Relaxed structures from a DFT study of Ga on Si's site at the Si core of the Frank partial of vacancy type in SiC (P63mc)

They can include metastable forms and reference structures, such as a clean host or a free molecule. Learned potentials proposed many of the starting structures, and made any amorphous part.

The defect in the dipole's cell (C360GaSi359, charge -1), relaxed in r2SCAN:
720
Lattice="15.9459 -19.0004 0.0069 16.0182 19.0004 0.1043 0 0 12.3107" pbc="T T T"
Si 19.474 -8.434 0.049
C 21.252 -9 0.052
C 14.196 -6.486 0.05
C 19.481 -6.548 0.072
Si 15.983 -5.928 0.069
Si 21.238 -5.862 0.076
C 16.03 -4.059 0.105
C 21.253 -4.003 0.094
C 10.709 -3.706 0.068
Si 17.797 -3.437 0.111
Si 12.549 -3.335 0.104
Si 21.359 -0.916 0.141
C 8.989 2.862 0.12
Si 21.253 3.986 0.148
C 10.689 5.601 0.117
Si 7.117 5.744 0.066
C 16.011 5.928 0.124
C 21.276 5.852 0.106
Si 12.458 6.372 0.12
Si 17.772 6.57 0.116
C 7.127 7.65 0.065
C 12.468 8.249 0.097
C 17.768 8.463 0.091
Si 10.659 8.679 0.087
Si 15.991 9.077 0.091
C 10.663 10.557 0.065
C 17.869 -1.564 0.151
C 12.69 -1.511 0.188
Si 10.98 -0.871 0.237
Si 16.133 -0.936 0.162
C 16.125 0.93 0.195
Si 14.391 1.549 0.209
Si 19.545 1.549 0.223
C 14.294 3.408 0.164
C 19.493 3.422 0.157
Si 10.734 3.743 0.155
Si 16.034 4.055 0.154
C 11.043 0.917 0.295
C 21.276 0.918 0.305
Si 9.222 1.023 0.399
Si 6.352 0.23 1.223
C 4.49 -0.357 1.343
C 25.334 0.58 1.328
C 7.997 -3.316 1.406
C 2.626 -2.901 1.443
Si 4.454 -2.306 1.416
Si 0.785 0.324 1.423
C 16.783 -16.752 1.468
C 18.618 -14.2 1.519
C 13.242 -14.022 1.5
Si 15.036 -13.48 1.512
Si 20.406 -13.519 1.547
C 15.046 -11.563 1.542
C 9.731 -11.092 1.518
Si 13.288 -10.818 1.536
C 7.944 -8.383 1.501
Si 11.514 -8.144 1.538
C 6.164 -5.673 1.476
Si 7.969 -5.222 1.461
Ga 24.268 -1.078 1.547
C 30.892 -0.305 1.536
Si 27.201 0.563 1.472
C 6.348 2.284 1.479
Si 2.662 2.878 1.468
C 20.402 -11.59 1.574
Si 18.609 -10.995 1.562
C 18.598 -9.097 1.581
C 13.267 -8.926 1.555
C 23.924 -8.753 1.601
Si 16.831 -8.455 1.577
Si 22.119 -8.305 1.596
C 16.844 -6.567 1.604
C 22.118 -6.441 1.611
C 11.52 -6.262 1.556
Si 18.612 -5.935 1.614
Si 13.34 -5.83 1.592
Si 23.866 -5.7 1.601
C 18.646 -4.064 1.643
C 13.398 -3.982 1.639
C 23.844 -3.887 1.598
Si 20.402 -3.402 1.642
Si 9.816 -3.01 1.61
Si 25.518 -2.979 1.595
C 29.11 -2.935 1.566
C 27.392 2.556 1.563
Si 29.198 3.044 1.575
Si 8.038 3.306 1.632
Si 23.881 3.802 1.578
C 8.029 5.215 1.618
C 23.933 5.653 1.589
Si 25.754 6.009 1.601
Si 9.777 6.094 1.647
Si 20.417 6.507 1.643
C 9.797 7.976 1.629
Si 7.982 8.372 1.606
C 15.124 8.42 1.635
C 20.417 8.392 1.621
Si 23.994 8.726 1.608
Si 13.329 8.939 1.631
Si 18.655 9.076 1.625
C 13.32 10.837 1.608
C 18.641 10.976 1.606
Si 11.51 11.296 1.602
Si 22.201 11.417 1.602
Si 16.856 11.633 1.603
C 11.498 13.205 1.589
C 16.84 13.555 1.582
Si 13.213 14.086 1.58
Si 18.636 14.174 1.575
Si 14.967 16.755 1.553
Si 15.184 -3.417 1.65
C 15.275 -1.553 1.699
C 20.487 -1.543 1.684
Si 13.55 -0.916 1.725
Si 18.735 -0.939 1.694
Si 16.962 1.56 1.733
C 11.68 3.319 1.706
C 16.896 3.438 1.696
C 22.095 3.36 1.69
Si 13.411 3.988 1.697
Si 18.644 4.054 1.691
C 13.372 5.838 1.663
C 18.641 5.932 1.658
Si 15.126 6.534 1.659
C 9.949 -1.18 1.805
C 13.568 0.926 1.758
C 18.696 0.928 1.752
Si 11.829 1.505 1.809
Si 22.186 1.505 1.879
C 8.763 -0.069 2.046
C 7.28 -0.559 2.61
Si 24.503 1.283 2.804
Si 7.178 -2.509 2.899
Si 3.562 0.305 2.916
C 14.045 -16.686 3.004
Si 15.873 -16.096 3.013
C 15.916 -14.169 3.046
Si 12.384 -13.291 3.043
Si 8.847 -7.847 3.04
C 8.832 -5.947 3.018
Si 5.311 -4.947 3.006
C 5.344 -3.003 2.966
C 1.716 -0.324 2.952
C 28.064 -0.262 3.037
C 3.585 2.237 2.998
Si 5.403 2.907 3.026
Si 17.713 -13.555 3.062
C 17.718 -11.636 3.093
C 12.386 -11.377 3.07
Si 15.944 -10.966 3.087
Si 21.265 -10.886 3.122
Si 10.637 -10.565 3.06
C 15.936 -9.071 3.109
C 21.252 -9 3.13
C 10.6 -8.673 3.071
Si 14.179 -8.363 3.101
Si 19.474 -8.434 3.127
Si 24.798 -8.041 3.14
C 14.196 -6.486 3.128
C 24.802 -6.175 3.138
Si 15.983 -5.928 3.147
Si 10.661 -5.57 3.095
Si 26.524 -5.272 3.137
C 10.708 -3.706 3.145
C 26.51 -3.363 3.138
Si 22.99 -3.303 3.14
Si 28.152 -2.338 3.1
Si 29.955 0.358 3.072
C 24.7 3.107 3.103
Si 26.546 3.334 3.11
C 5.383 4.869 3.079
C 26.604 5.259 3.136
Si 7.117 5.744 3.144
Si 23.075 6.331 3.139
C 7.127 7.65 3.142
C 23.076 8.208 3.146
C 10.663 10.557 3.143
C 21.303 10.848 3.143
C 15.974 10.98 3.147
Si 14.173 11.551 3.142
Si 19.537 11.586 3.141
C 14.146 13.491 3.123
C 19.527 13.507 3.118
Si 15.925 14.188 3.117
C 15.902 16.117 3.095
Si 17.724 16.75 3.083
C 19.48 -6.549 3.15
Si 21.237 -5.864 3.152
C 16.03 -4.059 3.183
C 21.25 -4.005 3.175
Si 17.797 -3.437 3.188
Si 12.549 -3.336 3.182
C 17.87 -1.564 3.229
C 23.098 -1.443 3.188
Si 16.134 -0.936 3.24
Si 21.352 -0.919 3.242
C 8.989 2.862 3.197
C 14.294 3.408 3.241
C 19.493 3.423 3.234
Si 10.734 3.743 3.232
Si 21.253 3.986 3.223
Si 16.034 4.055 3.231
C 10.689 5.601 3.194
C 16.011 5.928 3.202
C 21.277 5.852 3.184
Si 12.458 6.372 3.197
Si 17.772 6.57 3.193
C 12.469 8.249 3.175
C 17.768 8.463 3.169
Si 10.66 8.679 3.165
Si 21.321 8.956 3.156
Si 15.991 9.077 3.169
C 12.69 -1.511 3.265
Si 10.98 -0.871 3.314
C 16.125 0.93 3.272
Si 14.391 1.549 3.286
Si 19.546 1.55 3.3
C 11.043 0.917 3.373
C 21.28 0.919 3.382
Si 9.223 1.023 3.476
Si 6.352 0.231 4.3
C 4.49 -0.357 4.421
C 25.253 0.459 4.418
C 16.783 -16.752 4.546
Si 7.969 -5.223 4.539
C 7.997 -3.316 4.483
C 2.626 -2.902 4.52
Si 4.454 -2.306 4.494
Si 0.785 0.324 4.501
Si 2.663 2.877 4.546
C 18.618 -14.201 4.597
C 13.234 -14.033 4.577
Si 15.031 -13.486 4.59
Si 20.406 -13.519 4.625
C 15.043 -11.567 4.62
C 9.731 -11.093 4.595
Si 18.608 -10.996 4.64
Si 13.287 -10.819 4.614
C 13.266 -8.927 4.633
C 7.944 -8.384 4.578
Si 11.514 -8.144 4.616
C 11.519 -6.262 4.634
C 6.164 -5.673 4.553
C 29.112 -2.935 4.645
Si 24.209 -1.107 4.614
C 30.892 -0.305 4.613
Si 27.177 0.53 4.55
C 6.348 2.284 4.556
C 27.365 2.525 4.639
Si 14.968 16.755 4.631
C 20.401 -11.59 4.652
C 18.598 -9.097 4.659
C 23.925 -8.752 4.678
Si 16.831 -8.455 4.655
Si 22.119 -8.306 4.674
C 16.844 -6.567 4.682
C 22.118 -6.441 4.688
Si 18.612 -5.936 4.692
Si 13.34 -5.83 4.67
Si 23.869 -5.713 4.678
C 18.644 -4.065 4.722
C 13.397 -3.982 4.717
C 23.848 -3.9 4.677
Si 15.183 -3.417 4.728
Si 20.397 -3.402 4.719
Si 9.816 -3.01 4.687
Si 25.497 -2.977 4.664
Si 29.185 3.028 4.651
Si 8.038 3.306 4.71
Si 23.881 3.803 4.655
C 8.029 5.215 4.696
C 23.932 5.653 4.668
C 13.372 5.838 4.741
C 18.641 5.931 4.736
Si 25.754 6.007 4.678
Si 9.777 6.094 4.725
Si 15.126 6.534 4.736
Si 20.416 6.507 4.721
C 9.797 7.976 4.706
Si 7.982 8.372 4.683
C 15.124 8.42 4.712
C 20.417 8.392 4.699
Si 23.994 8.725 4.686
Si 13.329 8.938 4.709
Si 18.655 9.076 4.703
C 13.32 10.836 4.685
C 18.641 10.976 4.684
Si 11.51 11.294 4.681
Si 22.201 11.416 4.679
Si 16.856 11.633 4.681
C 11.498 13.202 4.671
C 16.84 13.555 4.66
Si 13.213 14.086 4.659
Si 18.636 14.174 4.653
C 15.275 -1.553 4.777
C 20.471 -1.543 4.773
Si 13.55 -0.916 4.803
Si 18.725 -0.938 4.777
C 13.568 0.926 4.835
C 18.695 0.929 4.829
Si 16.961 1.561 4.81
C 11.68 3.319 4.784
C 16.896 3.438 4.774
C 22.095 3.361 4.769
Si 13.411 3.988 4.775
Si 18.644 4.054 4.769
C 9.949 -1.18 4.882
Si 11.829 1.505 4.886
Si 22.169 1.512 4.96
C 8.763 -0.069 5.124
C 7.28 -0.559 5.688
Si 24.476 1.272 5.903
C 5.344 -3.003 6.044
Si 7.178 -2.509 5.977
C 1.716 -0.325 6.03
Si 3.563 0.305 5.994
C 14.04 -16.69 6.081
Si 15.87 -16.098 6.09
C 15.913 -14.171 6.124
Si 17.712 -13.556 6.139
Si 12.381 -13.295 6.121
C 12.384 -11.38 6.148
Si 10.637 -10.566 6.138
C 10.6 -8.674 6.148
Si 8.847 -7.847 6.117
C 8.832 -5.947 6.096
Si 5.311 -4.947 6.084
C 28.057 -0.269 6.116
Si 29.954 0.355 6.148
C 3.585 2.236 6.076
Si 5.403 2.907 6.104
C 17.717 -11.637 6.171
Si 15.943 -10.968 6.165
Si 21.265 -10.886 6.199
C 15.936 -9.073 6.187
C 21.252 -8.999 6.207
Si 14.179 -8.364 6.179
Si 19.475 -8.434 6.204
Si 24.799 -8.044 6.219
C 14.196 -6.486 6.206
C 19.482 -6.547 6.228
C 24.801 -6.178 6.217
Si 15.983 -5.928 6.224
Si 21.239 -5.864 6.229
Si 10.661 -5.57 6.173
Si 26.521 -5.27 6.211
C 10.708 -3.706 6.223
Si 22.997 -3.316 6.212
C 26.494 -3.342 6.205
Si 28.154 -2.336 6.176
C 23.155 -1.422 6.201
C 24.698 3.094 6.173
Si 26.541 3.325 6.187
C 5.383 4.869 6.157
C 26.601 5.251 6.213
Si 7.117 5.744 6.222
Si 23.074 6.331 6.217
C 7.127 7.65 6.22
C 23.076 8.208 6.223
C 17.768 8.463 6.246
Si 10.66 8.677 6.243
Si 21.321 8.957 6.234
Si 15.991 9.077 6.246
C 10.663 10.556 6.221
C 21.303 10.848 6.221
C 15.974 10.98 6.224
Si 14.173 11.551 6.22
Si 19.537 11.586 6.218
C 14.147 13.491 6.2
C 19.527 13.507 6.196
Si 15.926 14.187 6.195
C 15.902 16.117 6.173
Si 17.724 16.75 6.161
C 16.029 -4.059 6.261
C 21.254 -4 6.25
Si 17.795 -3.437 6.267
Si 12.549 -3.335 6.26
C 17.864 -1.564 6.31
C 12.689 -1.511 6.343
Si 16.13 -0.935 6.319
Si 21.358 -0.917 6.308
C 16.125 0.93 6.35
C 8.989 2.862 6.275
C 14.294 3.408 6.319
C 19.493 3.422 6.312
Si 10.734 3.743 6.31
Si 21.251 3.988 6.302
Si 16.034 4.055 6.309
C 10.689 5.601 6.272
C 16.011 5.928 6.279
C 21.276 5.852 6.262
Si 12.458 6.372 6.275
Si 17.771 6.57 6.271
C 12.469 8.249 6.253
Si 10.98 -0.871 6.392
Si 14.39 1.549 6.364
Si 19.542 1.549 6.379
C 11.042 0.917 6.451
C 21.276 0.915 6.461
Si 9.222 1.023 6.554
Si 6.352 0.23 7.378
C 4.49 -0.358 7.499
C 25.254 0.461 7.501
C 16.781 -16.753 7.623
C 6.164 -5.673 7.631
Si 7.969 -5.222 7.617
C 7.997 -3.316 7.561
C 2.626 -2.902 7.598
Si 4.454 -2.306 7.572
Si 0.784 0.323 7.578
Si 27.179 0.53 7.633
C 6.348 2.284 7.634
Si 2.662 2.877 7.623
C 18.617 -14.201 7.674
C 13.232 -14.035 7.655
Si 15.03 -13.487 7.667
Si 20.406 -13.519 7.703
C 15.042 -11.568 7.698
C 20.401 -11.59 7.729
C 9.73 -11.095 7.673
Si 18.608 -10.996 7.717
Si 13.286 -10.82 7.691
C 18.599 -9.097 7.737
C 13.266 -8.928 7.71
Si 16.831 -8.455 7.733
C 7.945 -8.383 7.656
Si 11.514 -8.145 7.693
C 11.519 -6.263 7.712
Si 13.34 -5.83 7.747
Si 25.498 -2.978 7.748
C 29.109 -2.935 7.721
Si 24.224 -1.106 7.696
C 30.89 -0.306 7.69
C 27.364 2.523 7.717
Si 29.184 3.026 7.729
Si 23.878 3.798 7.732
C 23.932 5.649 7.743
C 11.495 13.209 7.744
C 16.84 13.555 7.737
Si 13.214 14.086 7.736
Si 18.636 14.173 7.73
Si 14.968 16.754 7.708
C 23.924 -8.753 7.756
Si 22.119 -8.306 7.751
C 16.845 -6.567 7.76
C 22.118 -6.44 7.766
Si 18.612 -5.935 7.77
Si 23.868 -5.713 7.756
C 18.646 -4.064 7.799
C 13.397 -3.982 7.794
C 23.847 -3.896 7.753
Si 15.182 -3.417 7.806
Si 20.4 -3.403 7.798
Si 9.816 -3.01 7.765
C 20.486 -1.544 7.841
Si 8.038 3.306 7.788
C 22.093 3.359 7.846
Si 18.644 4.053 7.847
C 8.029 5.215 7.774
C 13.372 5.838 7.819
C 18.641 5.931 7.814
Si 25.753 6.005 7.756
Si 9.777 6.094 7.802
Si 15.126 6.534 7.814
Si 20.415 6.507 7.799
C 9.797 7.976 7.784
Si 7.982 8.371 7.761
C 15.123 8.421 7.79
C 20.417 8.392 7.777
Si 23.994 8.726 7.763
Si 13.329 8.939 7.787
Si 18.655 9.076 7.78
C 13.319 10.838 7.763
C 18.641 10.976 7.761
Si 11.509 11.296 7.757
Si 22.201 11.417 7.757
Si 16.857 11.632 7.759
C 15.272 -1.553 7.854
Si 13.548 -0.915 7.88
Si 18.73 -0.938 7.851
C 13.567 0.926 7.913
C 18.695 0.927 7.908
Si 16.96 1.561 7.888
C 11.68 3.319 7.861
C 16.896 3.438 7.852
Si 13.411 3.988 7.853
C 9.949 -1.18 7.96
Si 11.828 1.505 7.964
Si 22.168 1.511 8.039
C 8.763 -0.069 8.202
C 7.28 -0.559 8.766
Si 24.477 1.273 8.993
C 5.344 -3.003 9.122
Si 7.178 -2.509 9.055
C 1.717 -0.325 9.107
Si 3.563 0.305 9.071
C 14.04 -16.69 9.159
Si 15.87 -16.098 9.168
C 15.913 -14.171 9.201
Si 17.712 -13.556 9.217
Si 12.381 -13.295 9.199
C 17.717 -11.637 9.248
C 12.384 -11.38 9.225
Si 15.943 -10.968 9.242
Si 10.637 -10.566 9.215
C 10.6 -8.674 9.225
Si 8.847 -7.847 9.195
C 8.832 -5.947 9.173
Si 5.311 -4.947 9.162
C 28.059 -0.27 9.194
Si 29.955 0.355 9.227
C 3.585 2.237 9.153
Si 5.403 2.907 9.181
C 24.698 3.096 9.249
C 5.383 4.869 9.235
C 15.902 16.117 9.25
Si 17.724 16.75 9.238
Si 21.265 -10.886 9.277
C 15.936 -9.073 9.264
C 21.252 -8.999 9.285
Si 14.179 -8.364 9.256
Si 19.475 -8.434 9.282
Si 24.799 -8.044 9.296
C 14.196 -6.486 9.283
C 19.482 -6.547 9.305
C 24.801 -6.177 9.293
Si 15.983 -5.928 9.302
Si 21.239 -5.864 9.309
Si 10.661 -5.57 9.25
Si 26.521 -5.269 9.291
C 16.029 -4.059 9.338
C 21.254 -4 9.329
C 10.708 -3.706 9.301
Si 17.795 -3.437 9.344
Si 12.549 -3.335 9.338
Si 22.997 -3.316 9.293
C 26.494 -3.342 9.284
Si 28.154 -2.336 9.255
C 23.156 -1.422 9.252
Si 26.541 3.325 9.268
C 26.601 5.251 9.291
C 10.689 5.601 9.35
Si 7.117 5.744 9.299
C 21.276 5.852 9.339
Si 23.074 6.332 9.293
Si 17.771 6.57 9.349
C 7.127 7.65 9.298
C 12.469 8.249 9.33
C 23.076 8.208 9.3
C 17.768 8.463 9.324
Si 10.66 8.677 9.32
Si 21.32 8.957 9.311
Si 15.991 9.077 9.324
C 10.663 10.556 9.298
C 21.303 10.848 9.298
C 15.974 10.98 9.302
Si 14.173 11.551 9.298
Si 19.537 11.587 9.296
C 14.147 13.491 9.277
C 19.527 13.507 9.274
Si 15.926 14.187 9.272
C 17.864 -1.564 9.381
C 12.689 -1.511 9.421
Si 16.13 -0.935 9.394
Si 21.359 -0.917 9.386
C 16.124 0.93 9.427
Si 14.39 1.549 9.442
C 8.989 2.862 9.353
C 14.294 3.408 9.397
C 19.493 3.421 9.39
Si 10.734 3.743 9.388
Si 21.251 3.987 9.382
Si 16.034 4.055 9.387
C 16.011 5.929 9.357
Si 12.458 6.372 9.353
Si 10.98 -0.871 9.47
C 11.042 0.917 9.528
C 21.277 0.915 9.54
Si 19.543 1.548 9.458
Si 9.222 1.023 9.632
Si 6.352 0.231 10.456
C 7.997 -3.316 10.639
Si 4.454 -2.306 10.649
C 4.49 -0.357 10.576
C 25.254 0.459 10.578
C 16.783 -16.752 10.7
C 13.234 -14.033 10.733
Si 15.031 -13.486 10.745
C 7.944 -8.383 10.733
C 6.164 -5.673 10.708
Si 7.969 -5.222 10.694
C 2.626 -2.902 10.675
Si 0.785 0.324 10.656
Si 27.179 0.528 10.713
C 6.348 2.284 10.712
Si 2.663 2.877 10.701
C 18.618 -14.201 10.752
Si 20.406 -13.519 10.78
C 15.043 -11.567 10.775
C 20.401 -11.59 10.807
C 9.731 -11.093 10.75
Si 18.608 -10.996 10.794
Si 13.287 -10.819 10.768
C 18.599 -9.097 10.814
C 13.266 -8.927 10.787
C 23.925 -8.752 10.834
Si 16.831 -8.455 10.81
Si 22.119 -8.306 10.829
Si 11.514 -8.144 10.771
C 16.844 -6.567 10.837
C 22.119 -6.441 10.844
C 11.519 -6.262 10.789
Si 18.612 -5.935 10.848
Si 13.34 -5.83 10.825
Si 23.869 -5.712 10.834
C 23.849 -3.9 10.829
Si 9.816 -3.01 10.843
Si 25.496 -2.974 10.831
C 29.112 -2.935 10.797
Si 24.205 -1.105 10.776
C 30.894 -0.305 10.767
C 27.365 2.524 10.796
Si 29.185 3.027 10.808
Si 23.878 3.807 10.808
C 23.932 5.656 10.818
Si 25.753 6.008 10.834
Si 7.982 8.372 10.839
Si 23.994 8.725 10.841
C 13.32 10.836 10.841
C 18.641 10.976 10.839
Si 11.51 11.294 10.833
Si 22.201 11.416 10.835
Si 16.856 11.633 10.837
C 11.498 13.203 10.818
C 16.84 13.555 10.815
Si 13.213 14.086 10.813
Si 18.636 14.174 10.808
Si 14.968 16.755 10.785
C 18.645 -4.065 10.875
C 13.397 -3.982 10.872
Si 15.183 -3.417 10.883
Si 20.397 -3.401 10.877
C 15.275 -1.553 10.932
C 20.47 -1.543 10.91
Si 18.725 -0.937 10.924
Si 8.038 3.306 10.865
C 11.68 3.319 10.939
C 16.896 3.438 10.929
C 22.094 3.36 10.923
Si 13.411 3.988 10.931
Si 18.644 4.053 10.925
C 8.029 5.215 10.851
C 13.372 5.838 10.897
C 18.641 5.931 10.891
Si 9.777 6.094 10.88
Si 15.126 6.534 10.892
Si 20.416 6.507 10.877
C 9.797 7.976 10.862
C 15.124 8.42 10.868
C 20.417 8.392 10.854
Si 13.329 8.939 10.865
Si 18.655 9.076 10.858
C 9.949 -1.18 11.038
Si 13.55 -0.916 10.958
C 13.568 0.926 10.991
C 18.694 0.929 10.985
Si 11.829 1.505 11.042
Si 16.96 1.561 10.966
Si 22.18 1.509 11.12
C 8.763 -0.069 11.28
C 7.28 -0.559 11.843
Si 7.178 -2.509 12.132
Si 3.562 0.305 12.149
Si 24.51 1.286 12.08
C 14.045 -16.687 12.236
Si 15.873 -16.096 12.245
Si 5.311 -4.947 12.239
C 5.344 -3.003 12.199
C 1.716 -0.324 12.185
C 3.585 2.237 12.231
C 15.916 -14.169 12.279
Si 17.713 -13.555 12.294
Si 12.384 -13.29 12.277
C 17.718 -11.636 12.326
C 12.386 -11.376 12.303
Si 15.944 -10.966 12.319
Si 10.637 -10.565 12.293
C 15.936 -9.071 12.341
C 10.6 -8.673 12.303
Si 14.179 -8.363 12.333
Si 8.847 -7.847 12.273
C 8.832 -5.947 12.251
Si 10.661 -5.57 12.328
Si 28.153 -2.337 12.332
C 23.105 -1.434 12.266
C 28.069 -0.265 12.271
Si 29.957 0.356 12.303
Si 5.403 2.907 12.259
C 24.701 3.118 12.318
Si 26.547 3.335 12.347
C 5.383 4.869 12.312
C 15.902 16.117 12.328
Si 17.724 16.75 12.316
Si 21.265 -10.886 12.354
Si 24.798 -8.041 12.375
C 24.802 -6.175 12.372
Si 26.524 -5.27 12.365
C 26.508 -3.36 12.353
Si 22.994 -3.298 12.365
C 26.605 5.26 12.368
Si 23.075 6.331 12.372
C 23.076 8.208 12.378
Si 21.321 8.957 12.389
C 21.303 10.848 12.376
C 15.974 10.98 12.38
Si 14.173 11.551 12.375
Si 19.537 11.586 12.374
C 14.146 13.491 12.355
C 19.527 13.507 12.352
Si 15.925 14.188 12.35
